First-principles data

With DFT-PBEsol, we obtain for trigonal Hf3 Mg2 [P-3m1, trigonal] a volume per atom of 22 Å3/atom. With DFT-HSE06, we obtain for tetragonal Co2 La1 O8 Pr1 Sr1 Th1 [P4mm, tetragonal] a formation energy of -2.9 eV atom⁻¹. With r2SCAN+rVV10, we obtain for cubic Ga1 Mn4 S4 Se4 [F-43m, cubic] a bulk elastic modulus of 64 GPa. With DFT-r2SCAN, we obtain for monoclinic Cr1 Nb5 Se8 [Pm, monoclinic] a formation energy of -0.9 eV atom⁻¹. Calculations on orthorhombic Be1 Re1 Ti2 [Pmma, orthorhombic] with DFT-PBEsol yield a formation energy of -0.3 eV atom⁻¹. With r2SCAN+U, we obtain for rhombohedral barium hexafluoronickelate(IV) (BaNiF6) [R-3m, rhombohedral] a mass density of 4.78 g/cm^3 and a formation energy with respect to competing phases of -99 meV/atom. Calculations on orthorhombic Ge2 O6 Pt1 [Pbcn, orthorhombic] with DFT-r2SCAN yield a computed band gap of 2.2 eV. With DFT-HSE06, we obtain for monoclinic Ga4 O9 Sc2 [C2/m, monoclinic] a volume per atom of 11 Å3/atom.